DFT results

formula & space group & measured & method & remark & formation enthalpy [eV/atom] \\
\hline
Ag2 Cu7 & P$\bar{3}$1m & - & BEEF-vdW & doubtful: it includes the strain energy of another functional's geometry & 0.11 \\
Cu2 Fe4 Sc5 Zr1 & I4/mmm & - & SevenNet-0 (machine-learned potential) & - & -0.26 \\
Cd1 Mg2 Se5 Zn2 & I$\bar{4}$m2 & - & PBEsol & - & -0.85 \\
Ba1 Bi4 Ca1 Mg4 & Cmmm & - & revTPSS & doubtful: it includes the strain energy of another functional's geometry & -0.56 \\
Br2 Cl4 Cs2 Ir1 & I4/mmm & - & LDA & doubtful: it includes the strain energy of another functional's geometry & -1.38 \\
Cr1 Ge1 Zr1 & P$\bar{6}$2m & - & MS-PBEl & doubtful: it includes the strain energy of another functional's geometry & -0.53 \\
Au4 Mg4 Pd5 & C2/m & - & HSE06 & - & -0.62 \\
Au1 Ba1 Pd2 & R$\bar{3}$m & - & r2SCAN+SOC & - & -0.57 \\
Al3 Cu1 Ni4 & P4/mmm & - & HSE06 & doubtful: it includes the strain energy of another functional's geometry & -0.53 \\
Br7 Cl1 Mo2 & Cm & - & HSE06 & doubtful: it includes the strain energy of another functional's geometry & -0.65 \\
In3 La1 Mg1 Pt1 & Pmma & - & r2SCAN & doubtful: it includes the strain energy of another functional's geometry & -0.72 \\
N2 O1 Ti2 & Cmc2$_{1}$ & - & HSE06 & - & -1.97 \\
Al1 Cu6 Zn5 & Cmmm & - & r2SCAN & - & -0.14 \\
Cu4 Ge2 S4 Se1 Te3 Zn2 & P1 & - & PET-OMAD-S (machine-learned potential) & - & -0.31 \\
K6H4ClF & C2/m & - & SevenNet-0 (machine-learned potential) & - & -0.88 \\
Hf4 Ti1 Zr3 & Pmn2$_{1}$ & - & r2SCAN & - & 0.02 \\
As1 Bi3 Mg4 Rb4 & I4mm & - & PBEsol & - & -0.53 \\
silver gallium ditelluride & P2$_{1}$/c & AgGaTe2 (I-42d): formation enthalpy = -140.2 kJ/mol, or -0.3633 eV/atom & PBEsol & - & -0.18 \\
Al4 As3 Ga1 P2 & Cm & - & mBEEF & doubtful: it includes the strain energy of another functional's geometry & -0.65 \\
La1 Rh1 Si2 & P2$_{1}$/m & - & LDA & doubtful: it includes the strain energy of another functional's geometry & -0.95 \\
Au2 Ba1 Ga2 & I4/mmm & - & HSE06 & doubtful: it includes the strain energy of another functional's geometry & -0.56 \\
Al3 Au3 S1 Se5 & Cm & - & r2SCAN & - & -0.66 \\
Al2 In1 Ir4 Sn3 & Pm & - & PBEsol+SOC & doubtful: it includes the strain energy of another functional's geometry & -0.34 \\
Ca2WO5 & C2 & - & r2SCAN & - & -2.93 \\